- Mg3NF3 (Pm-3m): r2SCAN calculated band gap 4.47 eV
- MgTi4Co5 (R-3m): PBEsol calculated band gap 0.00 eV
- cubic Cu₆ZrWS₈ (F4̄3m): HSE06 with spin-orbit coupling calculated band gap 2.13 eV
- monoclinic AgVCl₅ (C2/c): HSE06 calculated band gap 2.10 eV
- orthorhombic ditungsten carbide (Pbcn): r2SCAN calculated band gap 0.00 eV; vs lab value: band gap 0 eV (orthorhombic, metallic, no gap)
- Li2SnS3 (C2/c): HSE06 calculated band gap 2.32 eV; vs lab value: band gap 2.38 eV (monoclinic)
- tetragonal NaBaTeF (P4/nmm): HSE06 calculated band gap 3.55 eV
- rhombohedral Sr₂FePtO₆ (R3̄): HSE06 calculated band gap 0.08 eV
- monoclinic BaPtI₆ (C2/c): GW (G0W0 from HSE06) calculated band gap 2.30 eV
- 15R-zinc sulphide: HSE06+D3 calculated band gap 3.51 eV; vs lab value: ZnS (phase not stated): band gap 3.68 eV (300 K)
- Bi3Se2S2 (C2/m): r²SCAN+rVV10 calculated band gap 0.00 eV
- orthorhombic cesium zirconate (Cmcm): HSE06 calculated band gap 5.42 eV
- trigonal strontium nitride (P3̄m1): HSE06 calculated band gap 0.00 eV
- monoclinic ScSb₅O₉ (Cm): G0W0 with spin-orbit coupling calculated band gap 3.74 eV
- tetragonal Fe₂Co₁₃ (I4/mmm): r2SCAN calculated band gap 0.00 eV
- tetragonal Zn₂TeS (I4̄2d): r2SCAN calculated band gap 2.00 eV; vs lab value: ZnS0.5Te0.5 (alloy): band gap 2.36 eV